Simulation summary

Si(100)-(2×1):H, one H per surface dimer atom, reaction Si-H* + Si(nPr)Cl3 → Si-Si(nPr)Cl2* + HCl (ligand exchange on a hydrogen-ended surface), 1.18 nm² cell / transition-state theory on ωB97M-V//r2SCAN+rVV10 with a CCSD(T) cluster correction (remark: not checked against measurements; another reaction may be faster) / log10 of the rate coefficient in s⁻¹ for crossing the barrier out of the adsorbed state at 300 °C -5.0 / log10 of the rate coefficient in s⁻¹ for crossing the barrier out of the adsorbed state at 400 °C -2.4
Ag2 Al1 Sc1 (Fm-3m) / r2SCAN + SOC (remark: not checked against measurements) / electron-phonon coupling strength λ 0.337 / transport e-ph coupling strength λtr 0.366 / logarithmic mean phonon energy, ω_log 11.6 meV